First-principles data

reaction 5/3 AlH3(N(CH3)3)(g) + WBr5(g) → W(s) + 5/3 AlBr3(g) + 5/3 N(CH3)3(g) + 5/2 H2(g) by optB88-vdW//rev-vdW-DF2 (remark: this method missed its lab check, putting depositions too far uphill) => electronic reaction energy -3.76 eV, reaction free energy with each gas at 1 bar (200 °C) -5.77 eV, reaction free energy with each gas at 1 bar (300 °C) -6.15 eV, reaction free energy with each gas at 1 bar (400 °C) -6.54 eV
reaction MoCp2Cl2(g) + 2 AlH3(N(CH3)3)(g) → Mo(s) + 2 AlCl(g) + 2 N(CH3)3(g) + 5/2 CH2CHCCH(g) + 3 H2(g) by optB88-vdW//rev-vdW-DF2 (remark: this method missed its lab check, putting depositions too far uphill) => electronic reaction energy 7.23 eV, reaction free energy with each gas at 1 bar (200 °C) 1.76 eV, reaction free energy with each gas at 1 bar (300 °C) 0.72 eV, reaction free energy with each gas at 1 bar (400 °C) -0.32 eV